compound & system & method & remark & result \\
\hline
surface obtained by adding 13.5 F atoms per nm² to pristine Si(100) with tilted dimers in p(2×2) order & one impact of a neutral 25 eV Ne atom, incident along the normal, aimed at a point 0.1 Å from the highest Si atom, on a line that passes 1.30 Å from F 0.8 Å above the top and 1.50 Å from F 0.6 Å above the top, slab at 0 K & r2SCAN molecular dynamics & one trajectory, not a mean & final kinetic energy of the remaining atoms after 275 fs 7.40 eV; potential energy change at the end of the simulation (275 fs) 9.21 eV; dissipated energy E$_{diss}$ from damping that mimics the surrounding solid (end of run, 275 fs) 3.09 eV \\
bare Ge(100), with buckled dimers (p(2×2)) & one impact of a neutral 50 eV Ar atom, incident along the normal, on a line that passes 0.78 Å from Ge 3.0 Å below the top and 1.28 Å from Ge 4.4 Å below the top, slab at 0 K & r2SCAN molecular dynamics & one trajectory, not a mean & final kinetic energy of the remaining atoms after 692 fs 8.94 eV; potential energy change at the end of the simulation (692 fs) 19.49 eV; dissipated energy E$_{diss}$ from damping that mimics the surrounding solid (end of run, 692 fs) 20.70 eV \\
uncovered alpha-Al$_2$O$_3$(0001) surface & one impact of a neutral 25 eV Ar atom, incident along the normal, aimed at a point 0.1 Å from the highest Al atom, on a line that passes 0.10 Å from Al at the top and 1.61 Å from O 0.1 Å below the top, slab at 0 K & r2SCAN molecular dynamics & one trajectory, not a mean & final kinetic energy of the remaining atoms after 232 fs 5.94 eV; potential energy change at the end of the simulation (232 fs) 4.95 eV; dissipated energy E$_{diss}$ from damping that mimics the surrounding solid (end of run, 232 fs) 12.45 eV \\